Compound; Space group; Case; Functional; Remark; Result
Mg4Co3PtSb4; P-43m; -; HSE06; -; calculated bandgap 0.0 eV
Hg2Pb2TeSe3; Fmm2; -; PBEsol; -; highest zone-center phonon frequency of the computed cell 156.1 cm-1
Fr2CuAgTiSe4; C222; -; PBEsol; -; "wavenumber of the lowest-lying optical phonon at the Brillouin zone centre (negative if imaginary) 24.84 cm-1; one-third of the trace of the high-frequency dielectric tensor 6.176; n_avg (long-wavelength limit, mean over directions) 2.485"
Sr2TiSnO6; C2/m; -; DD-r²SCANH; -; calculated bandgap 5.7 eV
CoRu7; Fm-3m; -; PET-OMat-S (machine-learned potential); -; E_f 0.2 eV atom⁻¹
TlBiSTe; R3m; -; r²SCAN; -; wavenumber of the lowest-lying optical phonon at the Brillouin zone centre (negative if imaginary) 39.79 cm-1
β1-Cu3Al; Fm-3m; under uniaxial strain of +1% in the [001] direction; PBEsol; doubtful: the k-mesh, or the interpolation on it, may be too coarse; "strain energy 0.419 meV/atom; applied uniaxial stress (σ > 0 for tension) 0.644 GPa"
TaRh2; Cmcm; -; HISS; -; V/N 15 Å3/atom
Ba2SrS3; P-3m1; -; TASK; -; calculated bandgap 3.7 eV
ZrTi3Si2Ge2; Pm; -; r²SCAN+D3(BJ); -; V/N 16 Å3/atom
Ti2GaO; R3m; -; PBEsol; -; V/N 13 Å3/atom
ScMo5; P4/mmm; -; PET-MAD-S 1.6 (machine-learned potential); -; V/N 17 Å3/atom
ordered CdSe0.5Te0.5; Pmmn; -; r²SCAN; -; density of states within about 0.2 eV of the Fermi energy 0.209 states/eV per atom
CsKZnSiTe4; I222; -; PET-OMat-S+D3(BJ) (machine-learned potential); -; B_0 22 GPa
InGa4As3Sb2; R3m; -; PBEsol; without LO-TO splitting; maximum zone-center phonon frequency (no LO-TO splitting) 254 cm-1
WVSi4; P4/nmm; -; HSE03; -; density of states within about 0.4 eV of the Fermi energy 0.252 states/eV per atom
Ta2Zr2GeSi; P4mm; at the lattice parameters of Ta2V2GeSi; PBEsol; -; density of states within about 0.2 eV of the Fermi energy 0.495 states/eV per atom
TaRuO4; Cmmm; -; PBEsol+SOC; -; calculated bandgap 0.0 eV
MgZn4S5; I-4m2; -; r²SCAN; without LO-TO splitting; maximum zone-center phonon frequency (no LO-TO splitting) 411 cm-1
NiSn; P6_3/mmc; at the lattice parameters of PtSn; HISS; -; magnetic moment per atom 0.1 Bohr magnetons per atom
Mn3Si (trimanganese silicide); Fm-3m; -; r²SCAN; "doubtful; without LO-TO splitting"; maximum zone-center phonon frequency (no LO-TO splitting) 380 cm-1
W6SiAs; Pm-3; at the lattice parameters of V6SiAs; r²SCAN; -; "mean nearest-neighbour distance 2.408 angstrom; W-site bond length averaged over the 14 nearest neighbours 2.727 angstrom"
Fe3GaZn2; P6/mmm; -; r²SCAN; not the ground state; magnetic moment per atom 0.0 Bohr magnetons per atom
Y2HfN3; P-3m1; -; r²SCAN+SOC; -; E_f -2.0 eV atom⁻¹